Calculations on WTiC<sub>2</sub> (P6<sub>3</sub>/mmc) (spin-orbit: if heavy) with Ziman's formula (on r2SCAN's electron-phonon coupling, with PBEsol's spin-orbit correction) yield a rise of the phonon-limited resistivity with temperature at 300 K in r2SCAN, with any correction for spin-orbit coupling of 0.489 % per K. With HSE06, on the structure from HSEsol, of the electrons alone, at long wavelengths, we obtain for zinc-blende GaAs a refractive index in HSE06 of 3.256 and a birefringence in HSE06 of 0.000. In the lab, it shows a refractive index of 3.3 (zincblende, 300 K). With r2SCAN+rVV10, we obtain for the AlNdO<sub>3</sub> (11-20) surface (R-3c) a surface energy of 1.8 J/m². With r2SCAN+rVV10, we obtain for In<sub>2</sub>TlCsTe<sub>4</sub> (C2/c) a density of 5.47 g/cm³, an energy above competing phases of 41 meV/atom and a cohesive energy of 2.96 eV/atom.